DFT results

crystal & symmetry & case & method & remark & density of states within about 0.2 eV of the Fermi level [states/eV per atom] \\
\hline
PtNiGeSi & Pmn2$_{1}$, No. 31 & +2.4% (100) biaxial strain & PW91 & doubtful: the k-mesh, or the interpolation on it, may be too coarse & 0.327 \\
Fe2P-type Pt2Ge & P-62m & +2.25% uniaxial strain along [1-100], other dimensions held & DFT (PBEsol) & - & 0.223 \\